formula, space group, functional, average distance from Mo to its 5 nearest neighbors [Å]
monoclinic YMoAs3, P21/m, r2SCAN meta-GGA, 2.464